Na3LiI4 in R-3m, (10-10)-oriented surface, 5.2 Å film | DFT (r2SCAN) (remark: doubtful: it includes the strain energy of another functional's geometry) | surface energy 0.21 J/m²
Ag2GeO3 in Pmmn, (1 0 0)-oriented surface, 9.1 Å film | DFT (PBEsol) | surface energy 0.63 J/m²
W2MoSi6 in C222, (0 0 1)-oriented surface, 13.3 Å film | rSCAN (remark: doubtful: it includes the strain energy of another functional's geometry) | surface energy 2.09 J/m²
stishovite (SiO2), (1 0 0)-oriented surface, 12.7 Å film | DFT (LDA) | surface energy 1.74 J/m² [expt.: SiO2 (phase not stated): mean surface energy 0.287 J/m² (surface free energy in vacuo)]
In2PSb in P3m1, (11-20)-oriented surface, 4.4 Å film | PET-MAD-S 1.6 (machine-learned potential) | surface energy 0.39 J/m²
HfTiN in Cmmm, (0 1 0)-oriented surface, 14.9 Å film | AM05 (remark: doubtful: it includes the strain energy of another functional's geometry) | surface energy 2.97 J/m²
HfMoCN in P3m1, (11-20) surface, 8.8 Å film | MACE-MPA-0 (machine-learned potential) | surface energy 2.06 J/m²
beta-SrSi2 in I41/amd, (1 0 0)-oriented surface, 6.6 Å film | optB88-vdW | surface energy 0.94 J/m²